DFT results

Q: What does PBEsol on HSE06 geometries give for Sc on Mg's site next to Ti on Mg's site in MgO (space group Fm-3m) (charge 0, spin 3/2, about C2v symmetry, nucleus: O with 4 Mg at 2.01 to 2.14 Å, 1 Sc at 2.12 Å and 1 Ti at 2.17 Å, 2.17 Å from the atom with the most spin, mean of 2 alike)?
A: The ¹⁷O isotropic hyperfine coupling constant is 2.18 MHz, the A_dip(¹⁷O) (A∥ = A_iso + 2A_dip) is 1.50 MHz, the oxygen-17 quadrupole coupling constant (QCC) is 0.60 MHz and the atomic spin population (Voronoi partitioning) is 0.088 electrons.

Task: estimate the ωB97M-V//ωB97X-D3(BJ) result for gaseous As(SMe)3 (name: tris(methanethiolato)arsine).
Answer: As 4p contribution to the orbital occupied by the extra electron at the optimized anion geometry 49 %, S 3p contribution to the orbital occupied by the extra electron at the optimized anion geometry 38 % and RMS radius of the excess-electron orbital in the relaxed anion 2.4 Å